crystal, symmetry, system, method, remark, result
MnCoNi₆, "P4/mmm, No. 123", ε_biax = +1.6% in the (001) plane, optB88-vdW, doubtful: it includes the strain energy of another functional's geometry, strain-induced change in total energy -2.911 meV/atom
In₂Ga₂SSe₃, "P3m1, No. 156", "(0001) plane strained biaxially by +4.5%, remaining dimensions unchanged", PET-OMat-S+D3(BJ) (machine-learned potential), -, strain-induced change in total energy 30.41 meV/atom; mean biaxial stress (tension positive) 3.744 GPa
HgIn₂As₂Br₂, "C2, No. 5", applied [001]–[010] shear of +1.12%, MACE-MPA-0 (machine-learned potential), doubtful: it relaxed to a cell whose proportions differ from the given one's by over 8%, strain-induced change in total energy 0.080 meV/atom; shear stress τ 0.066 GPa
MoS₂, -, "2D form, strained -1.2% along both in-plane axes", PET-MAD-S 1.6 (machine-learned potential), -, strain-induced change in total energy 5.023 meV/atom; average in-plane stress (tensile positive) -2.345 N/m